Simulation summary

According to ωB97X-D3(BJ), gaseous BMe3⁺ (doublet, cation of: trimethylborane) has a Hirshfeld charge on the B atom of 0.32 e, a least positive Hirshfeld charge on one methyl ligand of 0.11 e, a most positive Hirshfeld charge on one methyl ligand of 0.28 e, a Hirshfeld spin population on the B atom of 0.19, a lowest Hirshfeld spin population on one methyl ligand of 0.03 and a highest Hirshfeld spin population on one methyl ligand of 0.39. According to ωB97X-D3(BJ), gaseous BCl2(acac) (name: (acetylacetonato)dichloroborane) has a Hirshfeld charge on the B atom of 0.14 e, a least positive Hirshfeld charge on one Cl atom of -0.20 e, a most positive Hirshfeld charge on one Cl atom of -0.17 e and a Hirshfeld charge on the acetylacetonato ligand of 0.23 e. According to ωB97X-D3(BJ), gaseous BH(OH2)⁺ (doublet, cation of: aquahydridoboron) has a Hirshfeld charge on the B atom of 0.38 e, a Hirshfeld charge on the lone H on the central B of 0.02 e, a Hirshfeld charge on the aqua ligand of 0.60 e, a Hirshfeld spin population on the B atom of 0.84, a Hirshfeld spin population on the lone H on the central B of 0.06 and a Hirshfeld spin population on the aqua ligand of 0.1. According to ωB97X-D3(BJ), gaseous B(SiCl3)Cl2⁺ (doublet, cation of: dichloro(trichlorosilyl)borane) has a Hirshfeld charge on the B atom of 0.19 e, a Hirshfeld charge on the trichlorosilyl ligand of 0.52 e, a Hirshfeld charge on each lone Cl on the central B of 0.15 e, a Hirshfeld spin population on the B atom of 0.27, a Hirshfeld spin population on the trichlorosilyl ligand of 0.46 and a Hirshfeld spin population on each lone Cl on the central B of 0.13. At the ωB97X-D3(BJ) level, gaseous BMe3(AsH3)⁻ (doublet, in loosely held pieces, anion of: (arsine)trimethylboron) shows a Hirshfeld charge on the B atom of -0.03 e and a Hirshfeld spin population on the B atom of 0.14. At the ωB97X-D3(BJ) level, gaseous B(NMe3)⁺ (singlet, cation of: (trimethylamine)boron) shows a Hirshfeld charge on the B atom of 0.21 e and a Hirshfeld charge on the trimethylamine ligand of 0.79 e. According to ωB97X-D3(BJ), gaseous BH2(OiPr)⁺ (doublet, cation of: isopropoxyborane) has a Hirshfeld charge on the B atom of 0.35 e, a Hirshfeld charge on each lone H on the central B of 0.08 e, a Hirshfeld charge on the isopropoxo ligand of 0.50 e, a Hirshfeld spin population on the B atom of 0.11, a Hirshfeld spin population on each lone H on the central B of 0.15 and a Hirshfeld spin population on the isopropoxo ligand of 0.57. According to ωB97X-D3(BJ), gaseous B(SiH3)2 (name: bis(silyl)boron) has a Hirshfeld charge on the B atom of -0.03 e, a Hirshfeld charge on each silyl ligand of 0.01 e, a Hirshfeld spin population on the B atom of 0.67 and a Hirshfeld spin population on each silyl ligand of 0.17. At the ωB97X-D3(BJ) level, gaseous B(iPr)Cl2⁺ (doublet, cation of: dichloro(isopropyl)borane) shows a Hirshfeld charge on the B atom of 0.25 e, a Hirshfeld charge on the isopropyl ligand of 0.51 e, a least positive Hirshfeld charge on one Cl atom of 0.12 e, a most positive Hirshfeld charge on one Cl atom of 0.13 e, a Hirshfeld spin population on the B atom of 0.18 and a Hirshfeld spin population on the isopropyl ligand of 0.61. According to ωB97X-D3(BJ), gaseous B(OiPr)3 (name: triisopropoxyborane) has a Hirshfeld charge on the B atom of 0.28 e and a Hirshfeld charge on each isopropoxo ligand of -0.09 e. At the ωB97X-D3(BJ) level, gaseous BH(NEt2)⁻ (singlet, anion of: (diethylamido)hydridoboron) (remark: the ion is at best metastable) shows a Hirshfeld charge on the B atom of -0.50 e, a Hirshfeld charge on the lone H on the central B of -0.15 e and a Hirshfeld charge on the diethylamido ligand of -0.35 e. According to ωB97X-D3(BJ), gaseous BF2Br⁺ (doublet, cation of: bromodifluoroborane) has a Hirshfeld charge on the B atom of 0.47 e, a Hirshfeld charge on each F atom of -0.05 e, a Hirshfeld charge on the Br atom of 0.62 e, a Hirshfeld spin population on the B atom of 0.02, a Hirshfeld spin population on each F atom of 0.01 and a Hirshfeld spin population on the Br atom of 0.96. According to ωB97X-D3(BJ), gaseous B(NH2)2⁻ (singlet, anion of: diamidoboron) has a Hirshfeld charge on the B atom of -0.49 e and a Hirshfeld charge on each amido ligand of -0.25 e. At the ωB97X-D3(BJ) level, gaseous BF2(NH3)⁺ (singlet, cation of: amminedifluoroboron) (remark: a structure keeps a stray imaginary mode) shows a Hirshfeld charge on the B atom of 0.50 e, a Hirshfeld charge on each F atom of -0.07 e and a Hirshfeld charge on the ammine ligand of 0.65 e. According to ωB97X-D3(BJ), gaseous B(NMe2)2 (name: bis(dimethylamido)boron) has a Hirshfeld charge on the B atom of 0.07 e, a Hirshfeld charge on each dimethylamido ligand of -0.03 e, a Hirshfeld spin population on the B atom of 0.71 and a Hirshfeld spin population on each dimethylamido ligand of 0.14. According to ωB97X-D3(BJ), gaseous BH2(OiPr) (name: isopropoxyborane) has a Hirshfeld charge on the B atom of 0.18 e, a Hirshfeld charge on each lone H on the central B of -0.07 e and a Hirshfeld charge on the isopropoxo ligand of -0.04 e. At the ωB97X-D3(BJ) level, gaseous BBr3(CO)⁺ (doublet, cation of: tribromo(carbonyl)boron) shows a Hirshfeld charge on the B atom of 0.06 e, a least positive Hirshfeld charge on one Br atom of 0.07 e, a most positive Hirshfeld charge on one Br atom of 0.25 e, a Hirshfeld charge on the carbonyl ligand of 0.37 e, a Hirshfeld spin population on the B atom of 0.02 and a lowest Hirshfeld spin population on one Br atom of 0.00. At the ωB97X-D3(BJ) level, gaseous BH2Me (name: methylborane) shows a Hirshfeld charge on the B atom of 0.17 e, a Hirshfeld charge on each lone H on the central B of -0.06 e and a Hirshfeld charge on the methyl ligand of -0.05 e. According to ωB97X-D3(BJ), gaseous BH2(CO) (name: carbonyldihydridoboron) has a Hirshfeld charge on the B atom of 0.04 e, a Hirshfeld charge on each H atom of -0.04 e, a Hirshfeld charge on the carbonyl ligand of 0.03 e, a Hirshfeld spin population on the B atom of 0.42, a Hirshfeld spin population on each H atom of 0.02 and a Hirshfeld spin population on the carbonyl ligand of 0.54. At the ωB97X-D3(BJ) level, gaseous BMe2⁺ (singlet, cation of: dimethylboron) shows a Hirshfeld charge on the B atom of 0.52 e and a Hirshfeld charge on each methyl ligand of 0.24 e. At the ωB97X-D3(BJ) level, gaseous BH2I⁻ (doublet, anion of: iodoborane) shows a Hirshfeld charge on the B atom of -0.32 e, a Hirshfeld charge on each H atom of -0.14 e, a Hirshfeld charge on the I atom of -0.41 e, a Hirshfeld spin population on the B atom of 0.75, a Hirshfeld spin population on each H atom of 0.06 and a Hirshfeld spin population on the I atom of 0.13. At the ωB97X-D3(BJ) level, gaseous BMe2(OSiH3) (name: dimethyl(siloxy)borane) shows a Hirshfeld charge on the B atom of 0.25 e, a Hirshfeld charge on each methyl ligand of -0.06 e and a Hirshfeld charge on the siloxo ligand of -0.13 e. According to ωB97X-D3(BJ), gaseous BH3(NHMe2)⁺ (doublet, cation of: (dimethylamine)trihydridoboron) has a Hirshfeld charge on the B atom of 0.15 e, a least positive Hirshfeld charge on one lone H on the central B of -0.02 e, a most positive Hirshfeld charge on one lone H on the central B of 0.10 e, a Hirshfeld charge on the dimethylamine ligand of 0.67 e, a Hirshfeld spin population on the B atom of 0.44 and a lowest Hirshfeld spin population on one lone H on the central B of 0.02. According to ωB97X-D3(BJ), gaseous BMe(NH2) (name: amido(methyl)boron) has a Hirshfeld charge on the B atom of 0.08 e, a Hirshfeld charge on the methyl ligand of -0.08 e, a Hirshfeld charge on the amido ligand of 0.00 e, a Hirshfeld spin population on the B atom of 0.77, a Hirshfeld spin population on the methyl ligand of 0.12 and a Hirshfeld spin population on the amido ligand of 0.11.